Within RPBE ΔSCF on r2SCAN+rVV10 geometries, a Si atom (in C3H9Si; bonded to 3 C, and to Si of the surface) of reacted SiHMe3 (split into C3H9Si (on Si and Ti) and H (on Si and Ti)) on clean C54 TiSi2(001) surface (θ = 0.64 nm⁻²) (remark: its lab check passed, but had no case like this; the thin slab distorts; the surface is metastable, as it has a lower form; other products may be lower) is found to have a Si 2p3/2 BE (vs. EF, one-point calibration to experiment) of 100.17 eV and a Si 2p3/2 core-level shift with respect to the substrate line of 1.09 eV.
an isolated pair of neutral Zn and La atoms (lowest electronic state found) was studied in scalar-relativistic r2SCAN, where its energy of the next electron configuration found above the lowest at 0.4 Å separation equals 0.53 eV, its energy of the next electron configuration found above the lowest at 0.45 Å separation equals 0.16 eV, its energy of the next electron configuration found above the lowest at 0.5 Å separation equals 0.88 eV, its energy of the next electron configuration found above the lowest at 0.6 Å separation equals 0.25 eV, its energy of the next electron configuration found above the lowest at 0.7 Å separation equals 0.07 eV and its energy of the next electron configuration found above the lowest at 0.8 Å separation equals 0.62 eV.
The reaction O-Ru(EtCp)* + H2O → O-Ru(OH)* + EtCpH (co-reactant's ligand exchange; following O-H* + Ru(EtCp)(dmpd) → O-Ru(EtCp)* + Hdmpd; the grafted Ru is bonded to one O and one OH of the surface; dmpd = 2,4-dimethylpentadienyl) on α-cristobalite SiO2(101) with 4.9 single Si-OH groups per nm² (1.63 nm² supercell) was studied in r2SCAN+rVV10 (remark: this method missed its lab check on barriers; a lower path may exist; a spin crossing wasn't calculated), where its ΔE‡ (from the adsorbed state) equals 1.07 eV, its transition-state energy relative to the separated reactants equals 0.12 eV, its backward barrier from an intermediate equals 0.33 eV and its overall energy barrier including desorption (largest rise from any state to a later one) equals 3.82 eV.
The reaction C3H9Si* + H2 → C3H10Si + H* at a full inhibitor layer of chlorotrimethylsilane (bound by SiMe3Cl → SiC3H9* + Cl*; 2.0 per nm²) on bare Mo(110) (1.54 nm² cell) was studied in r2SCAN+rVV10 (remark: the saddle covers only an earlier part of the step), where its lower bound on the imaginary frequency of the transition state equals 325 cm⁻¹ and its zero-point energy correction to the transition-state energy relative to the separated reactants equals 0.09 eV.
Within r2SCAN, Pt-Al divacancy in PtAl2 (Fm-3m) (remark: this method missed its lab check on diffusion in compounds) is found to have an E_f,eff (300 °C, stoichiometric composition) of 3.49 eV.
gaseous GaBr3(PMe3) (name: tribromo(trimethylphosphine)gallium) was studied in binary-encounter-Bethe (BEB) theory on Hartree-Fock orbitals with an ωB97M-V threshold (remark: not checked against measurements), where its electron-impact TICS at 70 eV equals 25.8 Å², its electron-impact TICS at 100 eV equals 24.6 Å², its electron-impact TICS at 200 eV equals 19.0 Å², its electron-impact TICS at 500 eV equals 11.0 Å² and its electron-impact TICS at 1000 eV equals 6.67 Å².
cyclo[C(CO)CHCHCHCH]* on Rh(211) was studied in rev-vdW-DF2, where its ΔE_ZPE,ads equals 0 eV, its sum of net atomic Bader charges over the adsorbate equals -0.53 e, its ΔΦ_ads at an area of 1.07 nm² per adsorbate equals -0.40 eV and its upper end of the adsorbate's harmonic vibrational spectrum equals 3120 cm⁻¹.
H_i close to the Si(110)–SiO2 boundary (interface 2, 0.0 Å deep in Si, 1 bonded O neighbours when charged +1, 1 bonded Si when charged -1) was studied in HSE06 (remark: one site in one model; a charge may be bound only by the small cell), where its net magnetic moment (spin only) in charge state 0 equals 1 μ_B, its nearest-neighbor distance of the H atom, to Si, charge state 0 equals 1.496 Å, its IAO charge on the hydrogen atom (q = 0) equals -0.14 e and its maximum on-site spin moment from Hirshfeld partitioning, on Si, charge state 0 equals 0.41 μ_B.
Within r2SCAN+rVV10, SiH(NMe2)3 adsorbed on 4H-SiC(0001), with one OH on each top Si atom (molecular adsorption, coverage 1.02 nm⁻²) (remark: an idealized termination) is found to have a slab deformation energy of 0.01 eV, an adsorbate distortion energy of 0.04 eV, an interaction energy of the deformed adsorbate and surface of -0.66 eV and an Ec^nl contribution to E_ads of -0.48 eV.
Within r2SCAN with semicore states, an O atom (bonded to 1 In, 2 Ga and 1 Zn at 1.88 to 2.11 Å) in amorphous 1:1:2 indium-gallium-zinc oxide (pristine structure from quench run 4) (remark: such values missed their lab check; a learned potential made the glass) is found to have a ¹⁷O quadrupole coupling C_Q (eQV_zz/h) of 3.21 MHz.
Within RPBE//r2SCAN+rVV10, the reaction HfBr3* + Cl* → Hf vacancy + HfClBr3(g) at a top Hf atom (originally bonded to 4 O and 3 Cl) on m-HfO2(-111) chlorinated to 9.2 Cl per nm² (1.31 nm² supercell) (remark: not checked against measurements; includes the strain of a crowded layer; may include a rearrangement of the surface) is found to have an energy required for desorption of the etch product of -0.76 eV.
Al(CH3CH(CH2)CH3)(Cp)* → Al(Cp)* + CH3CH(CH2)CH3* on Al/Co-terminated CoAl(110) was studied in harmonic transition-state theory on RPBE//rev-vdW-DF2 (remark: a much lower path may exist), where its log₁₀(k_−1/s⁻¹), reverse step, per site with θ = 1 for each reacting adsorbate, T = 300 °C equals 0.5.
Within ωB97M-V without VV10//ωB97X-D3(BJ), gaseous CFCl2 (name: dichlorofluoromethyl radical) is found to have an electric dipole moment of 0.48 D.
Within r2SCAN, an O atom (bonded to 2 In and 1 Ga; to 2 In, 1 Ga and 1 Zn without the defect; 2.64 Å from the defect) at an O vacancy holding one H (charge -1; as H on metal; the missing O was bonded to 1 In, 1 Ga and 1 Zn; nearest metals Zn at 1.6 Å, In at 2.0 Å, Ga at 2.5 Å, Zn at 3.1 Å and Zn at 3.5 Å) in non-crystalline InGaZnO4 formed by cooling at 270 kelvin per picosecond (remark: such values missed their lab check; a learned potential made the glass; it may ionize in a larger cell; metals trap two of the electrons, and in HSE06 such forms are almost never as stable as charge +1; includes a lasting rearrangement of the glass) is found to have a ¹⁷O quadrupole coupling C_Q (eQV_zz/h) of -2.69 MHz and an asymmetry parameter η of the electric field gradient tensor of 0.80.
Within ωB97M-V/SMD//B3LYP-D4, the reaction in water in which the HO2⁻ anion oxidizes the Ge–H bond of the Ge cluster model Ge(GeH3)F2-H (+3 explicit H₂O, c(etchant) = 1 mol/L, stepwise oxidation, alternative to the most favorable path found) (remark: this method missed its lab check; probably too high, as this functional overestimates saddles with a long O-O bond; ωB97M-V's barriers for Ge and SiGe are far above those from measured etch rates) is found to have a Gibbs free energy barrier at 25 °C (largest rise from the reactants or any preceding minimum) of 144.4 kJ/mol.
The etch step (*N)2(*NH)Si(SH) + H2O(g) → (*N)2Si(OH)(SH)···*NH2 (H2O adding across the Si-N back bond (to *NH)) on β-Si3N4(0001) with 6.0 NH2 and 6.0 NH per nm² (1.50 nm² cell) was studied in transition-state theory on r2SCAN+rVV10 (remark: this method missed its lab check on barriers), where its base-10 logarithm of the reaction rate in s⁻¹ per unoccupied site, starting from the gaseous reactant at 1 Torr and 25 °C equals -20.9, its base-10 logarithm of the reaction rate in s⁻¹ per unoccupied site, starting from the gaseous reactant at 1 Torr and 250 °C equals -11.2, its base-10 logarithm of the reaction rate in s⁻¹ per unoccupied site, starting from the gaseous reactant at 1 Torr and 600 °C equals -6.0, its common logarithm of the rate coefficient in s⁻¹ for crossing the barrier from the adsorbed state at 25 °C equals -17.2, its common logarithm of the rate coefficient in s⁻¹ for crossing the barrier from the adsorbed state at 250 °C equals -4.8 and its common logarithm of the rate coefficient in s⁻¹ for crossing the barrier from the adsorbed state at 600 °C equals 1.8.
Within HISS, substitutional Ni on the Al site in wurtzite AlN (N↑ − N↓ equivalent to 2 μB at q = -1 and 1 μB at q = -2) (remark: such values missed their lab check) is found to have a classical (Franck-Condon) emission energy for radiative electron capture at charge -1 of 0.69 eV, a vertical photoionization energy for electron emission from charge state -2 of 2.10 eV, an Eem for hole capture at q = -2 (vertical, if radiative) of 4.52 eV and a vertical photoionisation energy for hole release from charge state -1 of 5.93 eV.
An O atom (bonded to 1 In, 2 Ga and 1 Zn; 2.67 Å from the defect) at an O vacancy holding two H (charge 0; as two H on metals; the missing O was bonded to 3 In and 1 Zn; nearest metals In at 2.1 Å, In at 2.1 Å, In at 2.1 Å, In at 3.3 Å and In at 3.8 Å) in amorphous 4:1:1 indium-gallium-zinc oxide was studied in r2SCAN (remark: not checked against measurements; a learned potential made the glass; includes a lasting rearrangement of the glass; with the core hole its sign may differ), where its O 1s binding energy shift in the initial-state approximation, relative to the O mean in the pristine film equals 0.21 eV and its defect-induced initial-state shift in the O 1s binding energy of the same atom equals -0.35 eV.
Within r2SCAN + T-matrix and Boltzmann transport, an Au substitutional in cubic diamond (C) (defect conc. 1E20/cm3, q = -1, 2 unpaired e⁻, excl. free-carrier scattering) (remark: this method missed its lab check on dopants that give free carriers; leaves out scattering by the defect's spin or reorientation; rough, as its spin state depends on the k-points) is found to have a decrease in the lattice contribution to the thermal conductivity at 300 K of 88 % and a defect contribution to the thermal resistivity at 300 K of 3.1 m K/kW.
Within PBEsol, randomly placed interstitial C atoms in Ti (P63/mmc) (3.1 per 100 lattice sites) is found to have a minimum interatomic distance r_min for C-C pairs of 3.02 Å, a closest C···Ti contact of 2.06 Å and a minimum interatomic distance r_min for Ti-Ti pairs of 2.79 Å.
pyridine adsorbed on fluorinated rutile TiO2(110), with 5.2 terminal F and 5.2 bridging F per nm² (molecular adsorption, coverage 0.87 nm⁻²) was studied in ωB97M-V//r2SCAN+rVV10 (remark: not checked against measurements; depends on the slab's thickness; the surface is metastable, as it has a lower form), where its ΔE_ads (negative means binding) equals -0.68 eV.
Within RPBE//r2SCAN+rVV10, the reaction 1/2 O2(g) → O(surface) on initially bare Cu(110), after adsorbing 11.2 O per nm² (0.72 nm² cell) (remark: r2SCAN+rVV10 missed its lab check; a rebuilt layer, which a real surface needn't reach; r2SCAN+rVV10's magnetism here may be an artefact) is found to have an integral reaction energy at this coverage, averaged from zero coverage of -1.19 eV and an average reaction energy from 8.4 per nm² to this coverage of -0.63 eV.
Within PBE0-D3(BJ)//ωB97X-D3(BJ), gaseous [AlMe2(OiPr)]2 (name: isopropoxodimethylaluminium dimer) (remark: not checked against measurements) is found to have an IP_vert of 8.32 eV and an ionization energy (adiabatic) of 7.96 eV.
A loss peak (mostly the Si-H stretch of SiH bonded to three Si; the higher in wavenumber of 2 such) in the infrared difference spectrum (after less before, reacting groups only, field normal to the surface, 20 cm-1 line width) of the step SiHCl3(g) → SiHCl2* + Cl* (at two bonded surface atoms (bare Si and bare Si)) on (110)-oriented silicon with hydrogen surface termination outside the reaction site (1.3 nm² surface cell) was studied in r2SCAN+rVV10 (remark: not checked against measurements; this method's intensities are noisy on Si and Ge, and weak ones by twofold or more; the product may have lower forms), where its infrared (IR) absorption intensity lost per simulation cell, as for one line of the same height equals 16 km/mol.